Computed values

Compound	Symmetry	Method	Result
Y$_{3}$ZrO$_{6}$	R-3, #148	r2SCAN + spin-orbit coupling	valence spin splitting 0.00 meV; valence spin splitting coefficient α 0.00 eV Å; conduction spin splitting 0.00 meV; conduction spin splitting coefficient α 0.00 eV Å
C$_{5}$H$_{5}$NO$_{5}$S	P2$_{1}$2$_{1}$2$_{1}$, #19	r2SCAN + spin-orbit coupling	valence spin splitting 0.00 meV; conduction spin splitting 0.00 meV